DFT results

At the r²SCAN level, GaSO4F (space group #2) shows a formation energy of -1.87 eV/atom.